DFT results

the reaction Rh(CH2CHCH2)(CO)2* → Rh(CH2CCH2)(CO)2* + H* on Si-terminated MnP-type RhSi(011) (axes b < a < c) precovered with 12.6 Si per nm², 1.58 nm² cell; optB88-vdW//rev-vdW-DF2 (remark: the same calculation in rev-vdW-DF2 missed its lab check on clean surfaces' barriers; an adsorbed state may be short-lived; the barrier may be too high, as the path starts above the reactants' lowest state; the search may have missed a lower arrangement of the layer); reaction barrier measured from the adsorbed reactant 1.97 eV
CH2CHCH* → CHCHCH* + H* step on the (001) face of Al/Cu-terminated η2-CuAl, indexed with b < c < a; optB88-vdW//rev-vdW-DF2 (remark: the same calculation in rev-vdW-DF2 missed its lab check); reaction barrier measured from the adsorbed reactant 1.13 eV